Calculated properties

Li4Mn3O8 (space group R-3m), temperature: 300, mass of: Li, mass: 1.5 by Boltzmann equation in r²SCAN+U, with Li's mass set to 1.5 (remark: without scattering by spins) → lattice thermal conductivity along the b axis at room temperature (BTE, r2SCAN+U) with the atomic mass of one element modified 34.61 W/(m K), κ$_{ph}$ ∥ c (300 K, phonon BTE, r2SCAN+U, mass of one atomic species changed) 12.85 W/(m K)
Cu$_{5}$Na$_{2}$O$_{14}$Si$_{4}$ (space group P$\bar{1}$, triclinic), temperature: 300, grain: 50, mass of: Na, mass: 133.0 by Boltzmann equation in r²SCAN+U, with Na's mass set to 133 (remark: without scattering by spins) → lattice thermal conductivity along the b axis at room temperature (BTE, r2SCAN+U) with the atomic mass of one element modified 2.46 W/(m K), κ$_{ph}$ ∥ c (300 K, phonon BTE, r2SCAN+U, mass of one atomic species changed) 3.09 W/(m K), r2SCAN+U mean phonon thermal conductivity κ$_{ph}$ from the Boltzmann transport equation for 50 nm grains at room temperature with the mass of one atomic species altered 2.16 W/(m K)
La2NiTiO6 (space group P21/c), temperature: 300, grain: 50, mass of: La, mass: 88.9 by Boltzmann equation in r²SCAN+U, with La's mass set to 88.9 (remark: without scattering by spins) → lattice thermal conductivity along the b axis at room temperature (BTE, r2SCAN+U) with the atomic mass of one element modified 4.05 W/(m K), κ$_{ph}$ ∥ c (300 K, phonon BTE, r2SCAN+U, mass of one atomic species changed) 4.70 W/(m K), r2SCAN+U mean phonon thermal conductivity κ$_{ph}$ from the Boltzmann transport equation for 50 nm grains at room temperature with the mass of one atomic species altered 2.56 W/(m K)
delafossite copper(I) chromite, temperature: 300, grain: 20, mass of: Cr, mass: 69.7 by Boltzmann equation in r²SCAN+U, with Cr's mass set to 69.7 (remark: without scattering by spins) → lattice thermal conductivity along the b axis at room temperature (BTE, r2SCAN+U) with the atomic mass of one element modified 61.24 W/(m K), κ$_{ph}$ ∥ c (300 K, phonon BTE, r2SCAN+U, mass of one atomic species changed) 73.30 W/(m K), r2SCAN+U mean phonon thermal conductivity κ$_{ph}$ from the Boltzmann transport equation for 20 nm grains at room temperature with the mass of one atomic species altered 12.75 W/(m K)
Mg$_{4}$O$_{5}$V (space group C2/m, monoclinic), temperature: 300, mass of: V, mass: 24.3 by Boltzmann equation in r²SCAN+U, with V's mass set to 24.3 (remark: without scattering by spins) → lattice thermal conductivity along the b axis at room temperature (BTE, r2SCAN+U) with the atomic mass of one element modified 39.76 W/(m K), κ$_{ph}$ ∥ c (300 K, phonon BTE, r2SCAN+U, mass of one atomic species changed) 32.48 W/(m K)
Ga$_{2}$O$_{4}$V (space group Imma, orthorhombic), temperature: 300, mass of: V, mass: 146.0 by Boltzmann equation in r²SCAN+U, with V's mass set to 146 (remark: without scattering by electrons or spins) → lattice thermal conductivity along the b axis at room temperature (BTE, r2SCAN+U) with the atomic mass of one element modified 24.01 W/(m K), κ$_{ph}$ ∥ c (300 K, phonon BTE, r2SCAN+U, mass of one atomic species changed) 26.47 W/(m K)
CaV4O9 (space group P4/n), temperature: 300, grain: 50, mass of: Ca, mass: 300.0 by Boltzmann equation in r²SCAN+U, with Ca's mass set to 300 (remark: without scattering by spins) → lattice thermal conductivity along the b axis at room temperature (BTE, r2SCAN+U) with the atomic mass of one element modified 6.26 W/(m K), κ$_{ph}$ ∥ c (300 K, phonon BTE, r2SCAN+U, mass of one atomic species changed) 3.32 W/(m K), r2SCAN+U mean phonon thermal conductivity κ$_{ph}$ from the Boltzmann transport equation for 50 nm grains at room temperature with the mass of one atomic species altered 2.80 W/(m K)
CuGdO$_{2}$ (space group R$\bar{3}$m, rhombohedral), temperature: 300, mass of: Gd, mass: 55.8 by Boltzmann equation in r²SCAN+U, with Gd's mass set to 55.8 (remark: without scattering by spins) → lattice thermal conductivity along the b axis at room temperature (BTE, r2SCAN+U) with the atomic mass of one element modified 17.53 W/(m K), κ$_{ph}$ ∥ c (300 K, phonon BTE, r2SCAN+U, mass of one atomic species changed) 22.87 W/(m K)
double perovskite MnNiO$_{6}$Sc$_{2}$, temperature: 300, mass of: Sc, mass: 88.9 by Boltzmann equation in r²SCAN+U, with Sc's mass set to 88.9 (remark: without scattering by spins) → lattice thermal conductivity along the b axis at room temperature (BTE, r2SCAN+U) with the atomic mass of one element modified 4.49 W/(m K), κ$_{ph}$ ∥ c (300 K, phonon BTE, r2SCAN+U, mass of one atomic species changed) 3.84 W/(m K)
O$_{5}$SrV$_{2}$ (space group Pmmn, orthorhombic), temperature: 300, mass of: Sr, mass: 40.0 by Boltzmann equation in r²SCAN+U, with Sr's mass set to 40 (remark: without scattering by spins) → lattice thermal conductivity along the b axis at room temperature (BTE, r2SCAN+U) with the atomic mass of one element modified 8.28 W/(m K), κ$_{ph}$ ∥ c (300 K, phonon BTE, r2SCAN+U, mass of one atomic species changed) 4.66 W/(m K)
Ba$_{2}$CrNbO$_{6}$ (space group P6$_{3}$/mmc, hexagonal), temperature: 300, mass of: Ba, mass: 300.0 by Boltzmann equation in r²SCAN+U, with Ba's mass set to 300 (remark: without scattering by spins) → lattice thermal conductivity along the b axis at room temperature (BTE, r2SCAN+U) with the atomic mass of one element modified 4.83 W/(m K), κ$_{ph}$ ∥ c (300 K, phonon BTE, r2SCAN+U, mass of one atomic species changed) 4.67 W/(m K)
wolframite nickel(II) tungstate, temperature: 300, mass of: W, mass: 58.7 by Boltzmann equation in r²SCAN+U, with W's mass set to 58.7 (remark: without scattering by spins) → lattice thermal conductivity along the b axis at room temperature (BTE, r2SCAN+U) with the atomic mass of one element modified 8.43 W/(m K), κ$_{ph}$ ∥ c (300 K, phonon BTE, r2SCAN+U, mass of one atomic species changed) 14.32 W/(m K)